Simulation summary

We ran B3LYP-D4/C-PCM with no outer waters on [Sb(H2PO4)(OH)2(H2O)2] in aqueous solution (roughly square pyramidal, singlet, ligand bound by 1 phosphoryl O, protonated at phosphoryl O ×2; ligand, in any protonation state: phosphate) and found that its bond length from Sb to the ligand's phosphoryl O is 2.138 Å, its shortest Sb–O(hydroxide) distance is 2.039 angstrom, its d_max(Sb–OH) is 2.051 angstrom, its shortest Sb–OH2 bond length is 2.575 angstrom and its longest Sb–O(H2O) bond is 2.750 angstrom.